Calculated properties

Q: What does r2SCAN+rVV10 shifted to the HSE06 gap give for RbCdScSe3 in P21/m?
A: The calculated excess of the optical onset over the energy gap is 0.24 eV, the E_onset (direct absorption, α = 10/μm) is 3.16 eV, the optical absorption coefficient for vertical transitions at a wavelength of 589 nm is 0.00 per μm and the maximum theoretical PV efficiency for a 0.5-micrometer-thick absorber (direct absorption only) is 5.6 %.

Q: What does r2SCAN+rVV10 shifted to the HSE06 gap give for SrCaAsBr in R3m?
A: The calculated excess of the optical onset over the energy gap is 0.11 eV, the E_onset (direct absorption, α = 10/μm) is 2.53 eV, the optical absorption coefficient for vertical transitions at a wavelength of 589 nm is 0.00 per μm and the maximum theoretical PV efficiency for a 0.5-micrometer-thick absorber (direct absorption only) is 17.3 %.

Task: estimate the r2SCAN+U shifted to the HSE06 gap result for BiMnPaO6 in P312.
Answer: calculated excess of the optical onset over the energy gap 0.32 eV, E_onset (direct absorption, α = 10/μm) 3.16 eV, optical absorption coefficient for vertical transitions at a wavelength of 589 nm 2.4 per μm and maximum theoretical PV efficiency for a 0.5-micrometer-thick absorber (direct absorption only) 17.8 %

Q: What does r2SCAN shifted to the HSE06 gap give for CaHf4N6 in Cmcm?
A: The calculated excess of the optical onset over the energy gap is 0.16 eV, the E_onset (direct absorption, α = 10/μm) is 2.61 eV, the optical absorption coefficient for vertical transitions at a wavelength of 589 nm is 4.7 per μm and the maximum theoretical PV efficiency for a 0.5-micrometer-thick absorber (direct absorption only) is 25.0 %.

Task: estimate the r2SCAN shifted to the HSE06 gap result for Ba2AgTeO6 in I4/m.
Answer: calculated excess of the optical onset over the energy gap 0.10 eV, E_onset (direct absorption, α = 10/μm) 1.65 eV, optical absorption coefficient for vertical transitions at a wavelength of 589 nm 14 per μm and maximum theoretical PV efficiency for a 0.5-micrometer-thick absorber (direct absorption only) 28.0 %

Q: What does r2SCAN shifted to the HSE06 gap give for Li2Ti2Pt2GaAl in P-4m2?
A: The calculated excess of the optical onset over the energy gap is 0.40 eV, the E_onset (direct absorption, α = 10/μm) is 2.16 eV, the optical absorption coefficient for vertical transitions at a wavelength of 589 nm is 1.7 per μm and the maximum theoretical PV efficiency for a 0.5-micrometer-thick absorber (direct absorption only) is 17.1 %.

Q: What does r2SCAN+rVV10 shifted to the HSE06 gap give for La4Se7S in P1?
A: The calculated excess of the optical onset over the energy gap is 1.17 eV, the E_onset (direct absorption, α = 10/μm) is 1.78 eV, the optical absorption coefficient for vertical transitions at a wavelength of 589 nm is 31 per μm and the maximum theoretical PV efficiency for a 0.5-micrometer-thick absorber (direct absorption only) is 5.4 %.

Q: What does r2SCAN+rVV10 shifted to the HSE06 gap give for BaMn2Sb2 in I4/mmm?
A: The calculated excess of the optical onset over the energy gap is 0.31 eV, the E_onset (direct absorption, α = 10/μm) is 1.52 eV, the optical absorption coefficient for vertical transitions at a wavelength of 589 nm is 23 per μm and the maximum theoretical PV efficiency for a 0.5-micrometer-thick absorber (direct absorption only) is 20.2 %.

Task: estimate the r2SCAN+rVV10 shifted to the HSE06 gap result for Ga2Te3 in Imm2.
Answer: calculated excess of the optical onset over the energy gap 0.34 eV, E_onset (direct absorption, α = 10/μm) 2.44 eV, optical absorption coefficient for vertical transitions at a wavelength of 589 nm 3.3 per μm and maximum theoretical PV efficiency for a 0.5-micrometer-thick absorber (direct absorption only) 21.1 %

Task: estimate the r2SCAN+U+rVV10 shifted to the HSE06 gap result for RbWOBr4 in C2/m.
Answer: calculated excess of the optical onset over the energy gap 0.38 eV, E_onset (direct absorption, α = 10/μm) 2.25 eV, optical absorption coefficient for vertical transitions at a wavelength of 589 nm 6.6 per μm and maximum theoretical PV efficiency for a 0.5-micrometer-thick absorber (direct absorption only) 24.2 %

Task: estimate the r2SCAN+rVV10 shifted to the HSE06 gap result for HgSnBrCl in Pm.
Answer: calculated excess of the optical onset over the energy gap 0.41 eV, E_onset (direct absorption, α = 10/μm) 2.42 eV, optical absorption coefficient for vertical transitions at a wavelength of 589 nm 2.1 per μm and maximum theoretical PV efficiency for a 0.5-micrometer-thick absorber (direct absorption only) 16.4 %

Task: estimate the r2SCAN shifted to the HSE06 gap result for Ta2FePtSn2 in I-42d.
Answer: calculated excess of the optical onset over the energy gap 0.74 eV, E_onset (direct absorption, α = 10/μm) 2.23 eV, optical absorption coefficient for vertical transitions at a wavelength of 589 nm 0.46 per μm and maximum theoretical PV efficiency for a 0.5-micrometer-thick absorber (direct absorption only) 13.9 %